ruthenium nickel silicide (RuNi3Si8) (Fmmm, No. 69), indium on the silicon site (In_{Si}), substitution level 1/16 | DFT-r2SCAN | density of states within about 0.4 eV of the Fermi level 0.239 states/eV per atom
HfZr3Pd4Cu4In4 (P-43m) | DFT-PBEsol | density of states within about 0.4 eV of the Fermi level 0.420 states/eV per atom | energy of mixing from ZrPdCuIn and HfPdCuIn in the F-43m structure -0.496 meV/atom
C49 ZrSi2, manganese on the silicon site (Mn_{Si}) (next to 2 Si and 6 Zr), substitution level 1/36 | DFT (LDA) | density of states within about 0.4 eV of the Fermi level 0.260 states/eV per atom | spin polarisation near the Fermi level 1.30 % | net spin moment of the cell 3.708 μB | largest spin moment on one atom 3.486 μB
Co4NiCu2 intermetallic (R3m, No. 160) | DFT-PBEsol | density of states within about 0.4 eV of the Fermi level 1.009 states/eV per atom | spin polarisation near the Fermi level -62.17 % | largest spin moment on one atom 1.685 μB
lanthanum manganese rhodium germanide (La2MnRh4Ge3) (P-4m2, No. 115), neutral vacancy on the rhodium sublattice (V_{Rh}) (site 2 of 3), supercell of 30 atoms | DFT-HSE06 (remark: not the ground state) | density of states within about 0.4 eV of the Fermi level 0.446 states/eV per atom | spin polarisation near the Fermi level -1.91 % | net spin moment of the cell 12.9 μB | largest spin moment on one atom 4.291 μB
C15 ZrCr2 (Fd-3m), Mo substituting for Zr, 1 in 8 | DFT-PBEsol (remark: doubtful: the average over energy may be far from the value at the Fermi level itself, and can even change the other way) | density of states within about 0.4 eV of the Fermi level 0.810 states/eV per atom
Ti4BN2 (Cmcm, No. 63), neutral vacancy on the nitrogen sublattice (V_{N}), supercell of 42 atoms | DFT-PBEsol | density of states within about 0.4 eV of the Fermi level 0.513 states/eV per atom
calcium nickel arsenide (Ca6NiAs2) (P-62m, No. 189) | DFT-r2SCAN | density of states within about 0.4 eV of the Fermi level 0.497 states/eV per atom
TiRu4Al3 intermetallic (I4/mmm, No. 139), platinum on the ruthenium site (Pt_{Ru}), substitution level 1/16 | DFT-r2SCAN | density of states within about 0.4 eV of the Fermi level 0.592 states/eV per atom
L12 TiCo3, tungsten on the titanium site (W_{Ti}), substitution level 1/8 | DFT-PBEsol | density of states within about 0.4 eV of the Fermi level 1.328 states/eV per atom | largest spin moment on one atom 0.000 μB
Sn2Pt3S3Se7 (P3m1, No. 156), neutral interstitial platinum (Pt_{i}), supercell of 45 atoms | rVV10 (remark: doubtful: the cells may differ in a second way, such as a distortion that only some of them made, so their differences needn't come from the stated change) | density of states within about 0.4 eV of the Fermi level 0.264 states/eV per atom
TiAl intermetallic (Pmma, No. 51), hafnium on the titanium site (Hf_{Ti}) (next to 6 Al and 6 Ti), substitution level 1/16 | DFT-PBEsol | density of states within about 0.4 eV of the Fermi level 0.974 states/eV per atom
Ta2VFe3 (R-3m) | DFT-PBEsol | density of states within about 0.4 eV of the Fermi level 1.214 states/eV per atom | spin polarisation near the Fermi level -11.83 % | largest spin moment on one atom 0.784 μB
ordered PuAs0.75P0.25 (Pm-3m, No. 221), antimony on the phosphorus site (Sb_{P}), substitution level 1/4 | DFT-PBEsol | density of states within about 0.4 eV of the Fermi level 3.074 states/eV per atom | spin polarisation near the Fermi level 96.51 % | net spin moment of the cell 79.67 μB | largest spin moment on one atom 4.662 μB
Cu3SbS4 (Pmn21), Zr substituting for Cu (site 2 of 2), 1 in 12 | DFT-r2SCAN | density of states within about 0.4 eV of the Fermi level 0.392 states/eV per atom
Ga2Al3 (R-3m), Pb substituting for Al (next to 6 Al and 6 Ga), 1 in 21 | HSEsol | density of states within about 0.4 eV of the Fermi level 0.326 states/eV per atom
tetragonal VIr, aluminum on the iridium site (Al_{Ir}), substitution level 1/16 | r²SCAN+rVV10 | density of states within about 0.4 eV of the Fermi level 0.880 states/eV per atom
vanadium tungsten nitride (V2W3N5) (Cm, No. 8), neutral vacancy on the vanadium sublattice (v_{V}) (site 1 of 2), supercell of 30 atoms | HSEsol | density of states within about 0.4 eV of the Fermi level 0.258 states/eV per atom
tantalum vanadium rhenium silicide (Ta2V3Re6Si) (Amm2, No. 38) | DFT-r2SCAN | density of states within about 0.4 eV of the Fermi level 0.422 states/eV per atom | energy of mixing from V5Re6Si and Ta5Re6Si in the Cmmm structure 41.06 meV/atom
NbNiSn intermetallic (P63/mmc, No. 194) | DFT-HSE06 | density of states within about 0.4 eV of the Fermi level 0.455 states/eV per atom
CrMnFeGa intermetallic (F-43m, No. 216), neutral hydrogen interstitial (H_{i}), supercell of 32 atoms | SG4 | density of states within about 0.4 eV of the Fermi level 0.947 states/eV per atom
V6IrAl intermetallic (Pm-3, No. 200), neutral hydrogen interstitial (H_{i}), supercell of 32 atoms | LAK | density of states within about 0.4 eV of the Fermi level 0.805 states/eV per atom
Sc4Ru2PdGa intermetallic (R-3m, No. 166), copper on the ruthenium site (Cu_{Ru}), substitution level 1/8 | r²SCAN+D3(BJ) | density of states within about 0.4 eV of the Fermi level 0.476 states/eV per atom
Nb4Sn3 intermetallic (I4/mmm, No. 139), neutral vacancy on the tin sublattice (V_{Sn}) (14-fold site), supercell of 35 atoms | HISS | density of states within about 0.4 eV of the Fermi level 0.478 states/eV per atom